Simulation summary

ωB97M-V/SMD//B3LYP-D4 run on transition state 2 of the aqueous-phase Si(OSiH3)F2-OSiH3 + HF reaction (Si–O scission, cluster model of SiO2), 3 further explicit waters, etchant at 1 mol/L, associative path; at this point: H transfer finished: Wiberg bond index of the Si–O bond to the leaving group = 0.46, IAO charge on the central Si atom = 2.01 e, IAO-derived partial atomic charge on the O being displaced = -0.89 e
r2SCAN run on AlCu in C2/m, off-center F on the Al site, 4i Wyckoff site of Al, closest atom Cu at a distance of 2.43 Å, unit cell with β = 125° finished: defect relaxation volume (240-site supercell) = 3.6 Å^3, minimum interatomic distance between the defect atom and Al = 1.75 Å, displacement of the F defect atom from its site center = 1.22 Å, Bader charge of the F defect atom = -0.93 e
HSE06 on r²SCAN geometries run on β-Ga2O3 (C2/m) with Y on 4.17% of the Ga sites (1.6×10²¹ cm⁻³), periodic array of neutral dopants, site beside 6 O, at the undoped r2SCAN lattice, site symmetry m, no spin-orbit coupling (remark: not checked against measurements) finished: impurity scattering potential for electrons (rms matrix element times cell volume) at q = 0.67 Å⁻¹ and 1.21 eV from the conduction band edge = 43 eV Å³
HSE06 on r²SCAN+rVV10 geometries run on polar orthorhombic (Pca21) Hf0.5Zr0.5O2 with Sr on 3.12% of the cation sites and compensating vacancies on 1.56% of the O sites, (111) film, -3% biaxial strain, one Zr16Hf15SrO63 SQS (remark: not checked against measurements) finished: calculated energy gap (counting any defect levels) = 5.23 eV